{"formula": "zinc-blende nickel mononitride", "xc": "r2SCAN", "net magnetic moment μ [μ_B/atom]": 0.0}
{"formula": "Ta2Mo2O11", "sg": "R-3m, rhombohedral", "xc": "r2SCAN+rVV10", "net magnetic moment μ [μ_B/atom]": 0.0}